Calculated properties

## bare TiN(100) versus amorphous SiO2 with 4.1 OH per nm², initial uptake of tricarbonyl(trimethylenemethane)ruthenium after the inhibitor hexafluoroacetylacetone (enol) (100 Pa; a full layer wherever it stays), precursor at 10 Pa
transition-state theory on optB88-vdW//r2SCAN+rVV10 (no better than guessing on published processes) results
remark: r2SCAN+rVV10 missed its lab check on sticking probabilities; first steps on ideal surfaces, not a film's selectivity; one patch of a glass that a learned potential made; the reference surface relaxed to a lower form; the slab has a lower form; this approach missed its lab check on selectivity; uptake on TiN(100) may be too low
log10 of the uptake rate on TiN(100) over that on SiO2 (150 °C): -41.7